According to PBEsol on HSE06 geometries, the (Ti$_\text{Mg}$ + B$_\text{Mg}$) complex in magnesia (charge +1, spin 1, about C1 symmetry, nucleus: Mg with 5 O at 2.01 to 2.10 Å, 3.05 Å from the atom with the most spin) has a ²⁵Mg quadrupolar coupling constant C$_{Q}$ of 6.69 MHz and a site spin magnetisation (Voronoi-cell integration) of 0.039 electrons.